HISS predicts that C on O's site next to interstitial H in monoclinic HfO2 (P21/c) (on the O site with 3 Hf neighbours at a mean 2.08 Å, net spin 1 μB at charge +2 and 0 μB at charge +1) (remark: it has rearranged away from the named sites; one charge is never the lowest (negative U); such values missed their lab check) has a reorganization energy in charge state +2, from the optimized geometry of charge state +1 of 1.24 eV, a Huang–Rhys factor in charge state +2, starting from the geometry of charge state +1 of 29, an effective mode energy in charge state +2, one-dimensional +2/+1 configuration coordinate of 38 meV, a reorganization energy in charge state +1, from the optimized geometry of charge state +2 of 1.21 eV, a Huang–Rhys factor in charge state +1, starting from the geometry of charge state +2 of 29 and an effective mode energy in charge state +1, one-dimensional +2/+1 configuration coordinate of 36 meV.
HSE gives Sb on N's site in wurtzite GaN (P63mc) (net spin 2 μB at charge +2 and 1 μB at charge +1) (remark: the spin is unsure; such values missed their lab check) a reorganization energy in charge state +2, from the optimized geometry of charge state +1 of 0.46 eV, a Huang–Rhys factor in charge state +2, starting from the geometry of charge state +1 of 13, an effective mode energy in charge state +2, one-dimensional +2/+1 configuration coordinate of 28 meV, a reorganization energy in charge state +1, from the optimized geometry of charge state +2 of 0.52 eV, a Huang–Rhys factor in charge state +1, starting from the geometry of charge state +2 of 14 and an effective mode energy in charge state +1, one-dimensional +2/+1 configuration coordinate of 31 meV.
HSE predicts that Ge on Si's site next to a vacancy of N in β-Si3N4 (P63/m) (on the N site with 3 Si neighbours at a mean 1.74 Å, net spin 0 μB at charge -1 and 1 μB at charge -2, in a metastable form at charge -1) (remark: such values missed their lab check) has a reorganization energy in charge state -1, from the optimized geometry of charge state -2 of 1.02 eV, a Huang–Rhys factor in charge state -1, starting from the geometry of charge state -2 of 21, an effective mode energy in charge state -1, one-dimensional -1/-2 configuration coordinate of 43 meV, a reorganization energy in charge state -2, from the optimized geometry of charge state -1 of 0.93 eV, a Huang–Rhys factor in charge state -2, starting from the geometry of charge state -1 of 20 and an effective mode energy in charge state -2, one-dimensional -1/-2 configuration coordinate of 39 meV.
HISS predicts that interstitial Fe in 4H-SiC (P63mc) (net spin 2 μB at charge 0 and 1 μB at charge -1) (remark: such values missed their lab check) has a reorganization energy in charge state 0, from the optimized geometry of charge state -1 of 0.46 eV, a Huang–Rhys factor in charge state 0, starting from the geometry of charge state -1 of 10, an effective mode energy in charge state 0, one-dimensional 0/-1 configuration coordinate of 39 meV, a reorganization energy in charge state -1, from the optimized geometry of charge state 0 of 0.50 eV, a Huang–Rhys factor in charge state -1, starting from the geometry of charge state 0 of 11 and an effective mode energy in charge state -1, one-dimensional 0/-1 configuration coordinate of 40 meV.
HSE gives N on Si's site in diamond cubic Si (Fd-3m) (net spin 1 μB at charge 0 and 0 μB at charge -1) (remark: such values missed their lab check) a reorganization energy in charge state 0, from the optimized geometry of charge state -1 of 0.27 eV, a Huang–Rhys factor in charge state 0, starting from the geometry of charge state -1 of 12, an effective mode energy in charge state 0, one-dimensional 0/-1 configuration coordinate of 24 meV, a reorganization energy in charge state -1, from the optimized geometry of charge state 0 of 0.18 eV, a Huang–Rhys factor in charge state -1, starting from the geometry of charge state 0 of 8.5 and an effective mode energy in charge state -1, one-dimensional 0/-1 configuration coordinate of 21 meV.
HSE gives $\mathrm{P_{O}}$ in quartz (SiO$_2$) (P3$_2$21) (net spin 1 μB at charge +4 and 0 μB at charge +3, in a metastable form at charge +4) (remark: it has rearranged away from the named sites; one charge is never the lowest (negative U); an unsure charge correction; such values missed their lab check) a reorganization energy in charge state +4, from the optimized geometry of charge state +3 of 2.14 eV and a reorganization energy in charge state +3, from the optimized geometry of charge state +4 of 2.82 eV.
DD-r2SCAN gives $\mathrm{Br_{O}}$ in α-Al$_2$O$_3$ (net spin 2 μB at charge +3 and 1 μB at charge +2) (remark: one charge is never the lowest (negative U); the spin is unsure; such values missed their lab check) a reorganization energy in charge state +3, from the optimized geometry of charge state +2 of 1.55 eV, a Huang–Rhys factor in charge state +3, starting from the geometry of charge state +2 of 29, an effective mode energy in charge state +3, one-dimensional +3/+2 configuration coordinate of 46 meV, a reorganization energy in charge state +2, from the optimized geometry of charge state +3 of 1.71 eV, a Huang–Rhys factor in charge state +2, starting from the geometry of charge state +3 of 30 and an effective mode energy in charge state +2, one-dimensional +3/+2 configuration coordinate of 50 meV.
HISS gives As on O's site in beta-Ga2O3 (C2/m) (on the O site with 3 Ga neighbours at a mean 1.87 Å, net spin 0 μB at charge +1 and 1 μB at charge 0, in a metastable form at charge 0) (remark: one charge is never the lowest (negative U); such values missed their lab check) a reorganization energy in charge state +1, from the optimized geometry of charge state 0 of 1.96 eV, a Huang–Rhys factor in charge state +1, starting from the geometry of charge state 0 of 36, an effective mode energy in charge state +1, one-dimensional +1/0 configuration coordinate of 51 meV and an effective mode energy in charge state 0, one-dimensional +1/0 configuration coordinate of 31 meV.